DFT results

1. Hf3GeSn2 [P3m1]: HSE06 hybrid DFT (remark: doubtful: it includes the strain energy of another functional's geometry) formation energy 0.46 eV per atom
2. TiMo2TaSi4 [Pmm2, #25], +1.2% (100) biaxial strain: LAK (remark: doubtful) density of states within about 0.2 eV of the Fermi level 0.382 states/eV per atom
3. V3CuN [Pm-3m], on the lattice of Co3CuN: r2SCAN meta-GGA Poisson's ratio (Hill average) 0.351, longitudinal speed of sound in a polycrystal 8.533 km/s, transverse speed of sound in a polycrystal 4.087 km/s, elastic Debye temperature 628.2 K
4. Mn4Si7 [P-4c2]: r2SCAN meta-GGA (remark: without LO-TO splitting) highest zone-center phonon frequency 549 cm⁻¹
5. SnZrO3 [P4mm], +1% uniaxial strain along [110]: r2SCAN meta-GGA lattice constant a 4.102 Å, lattice constant c 4.318 Å, density 5.894 g/cm³, mean distance to the nearest neighbour 2.101 Å, shortest distance from Sn to its first shell of neighbours 2.433 Å, longest distance from Sn to its first shell of neighbours 2.433 Å
6. Mn6ZnGeN2 [P4/mmm, #123]: DFT-LDA volume 10.0 Å³ per atom
7. Cr6PdGa [Pm-3, #200]: TM formation energy 0.10 eV per atom
8. CoGaB2O6 [R-3, #148], alternating spin-up and spin-down (0001) planes: SOGGA11 largest spin moment on one atom 0.000 μB
9. Ba3Sr5Mg [Imm2, #44], +1.5% biaxial strain in (010), no Poisson relaxation: MS1 calculated band gap 0.00 eV
10. SrPdAl2 [P21/m, #11]: r2SCAN meta-GGA mean distance from the Pd site to its 6 nearest neighbours 2.574 Å
11. InGaSb2 [P-4m2, #115]: DFT (PBEsol) formation energy 0.03 eV per atom
12. SnSi5C6 [R3, #146]: DFT (PBEsol) volume 11.2 Å³ per atom
13. PtAuSb2 [P-3m1, #164]: DFT-LDA bulk modulus 117 GPa
14. K2PdHg2Cl8 [C2/m, #12]: r2SCAN meta-GGA hole mass (harmonic mean over directions) 3.278 m_e
15. C7H13Cl2N [P212121, #19]: HSE06+D3(BJ) calculated band gap 6.42 eV
16. InYAl2N4 [P3m1], -3% biaxial strain in the (0001) plane: AK13 mean electronic relative permittivity 5.274, long-wavelength refractive index (mean over directions) 2.296